Simulation summary

## Mg7 Zr2 in #162
r²SCAN results
magnetic moment on the zirconium atom: 0.77 μB

## Co1 Si1 Ti1 in #62
r²SCAN results
Curie point T_c: 148 K
molecular-field ordering temperature: 187 K
Weiss temperature: 187 K
magnon bandwidth: 197 meV

## Al1 Co1 Nb1 in #38
r²SCAN results
ΔH_f: -0.33 eV atom⁻¹

## PdPt9Ga2 in P4/mmm
r²SCAN results
C11: 296 GPa
C12: 216 GPa
C13: 212 GPa
C33: 313 GPa
C44: 67.7 GPa
C66: 81.8 GPa

## cubic double perovskite Rb2NaBiF6
r²SCAN results
2p orbital population per F atom (occupied states): 5.7
VBM-referenced center of mass of the occupied F 2p partial DOS: -2.66 eV

## C5H6BiCl4N in #9
r2SCAN+rVV10 results
E_above_hull: 131 meV/atom
atomization energy per atom: 4.28 eV atom⁻¹
density ρ: 2.79 g/cc
formation energy with SOC: -0.421 eV atom⁻¹

## B2 O6 Sr1 Y1 in #148
r²SCAN results
V_zz at the B nucleus: 2.71 ×10²¹ V/m²
EFG asymmetry parameter η at the B site: 0.00
size of the B NMR quadrupolar coupling C_Q: 2.66 MHz
max. NQR freq. (B): 1.33 MHz
V_zz at the O nucleus: 2.72 ×10²¹ V/m²
EFG asymmetry parameter η at the O site: 0.79

## Ca1 Ga1 Zn3 in #107
r²SCAN results
NN Zn–Ga separation: 2.47 Å
first-neighbor distance r(Zn–Zn): 2.53 Å
NN Ca–Ga separation: 3.22 Å

## Ir2 La1 Sc2 in #139, 193Ir Mössbauer effect
r²SCAN results
isomeric shift of iridium referred to Ir metal: 2.53 mm/s

## Ge1 H4 K4 N2 O3 in #14
r²SCAN results
C46: 0.0 GPa

## As1 Cs1 Rb1 in #51
r2SCAN+rVV10 results
first-neighbor distance r(As–As): 2.40 Å
NN Rb–As separation: 3.48 Å
NN Cs–As separation: 3.65 Å

## Ni1 Rh3 Zn2 in #65
r²SCAN results
mean Bader effective charge Q_B of Ni: 0.31 e
mean Bader effective charge Q_B of Rh: -0.40 e
mean Bader effective charge Q_B of Zn: 0.45 e

## W5Mo in Cmmm
r²SCAN results
intensity reflection coefficient at 450 nm: 52 %
intensity reflection coefficient at 550 nm: 56 %
intensity reflection coefficient at 633 nm: 55 %
intensity reflection coefficient at 650 nm: 55 %

## Mg4RhPt in C2/m
r²SCAN results
DOS at E_F with SOC: 0.28 per eV per atom
cohesive energy including spin-orbit coupling: 3.41 eV atom⁻¹

## Ba3 Pt8 Zn1 in #160
r²SCAN results
g(E_F): 0.35 per eV per atom

## Cs2RbIrO4 in I-4m2
r²SCAN results
Bader volume averaged over Cs sites: 32.5 Å^3
Bader volume averaged over Rb sites: 25.8 Å^3
Bader volume averaged over Ir sites: 19.5 Å^3
Bader volume averaged over O sites: 16.3 Å^3